First-principles data

| Compound | Symmetry | Functional | Volume [Å^3/atom] |
|---|---|---|---|
| PtVO4 | I41md | r2SCAN meta-GGA | 10.3 |
| Nb5Ge (niobium germanide) | Cmmm | DFT-LDA | 16.6 |